First-principles data

| compound | symmetry | system | method | remark | substitution energy [eV] |
|---|---|---|---|---|---|
| Ba$_8$Pd$_3$Cu | R-3m, rhombohedral | lithium on the palladium site, substituted fraction x = 1/6 | PBEsol | - | 1.86 |
| La$_2$Pd$_4$GeAs$_3$ | C222, orthorhombic | silicon on the arsenic site (5-fold site), substituted fraction x = 1/9 | SG4 | doubtful: it includes the strain energy of another functional's geometry | -0.02 |
| Ba$_2$PtZn$_3$Ga$_4$ | P-4m2, tetragonal | silver on the platinum site, substituted fraction x = 1/4 | PET-OMat-S (machine-learned potential) | - | 0.99 |
| Ca3Pt7Zn2 | C2/m | Cd substituting for Zn, 1 in 6 | HSE06 | doubtful: it includes the strain energy of another functional's geometry | 0.85 |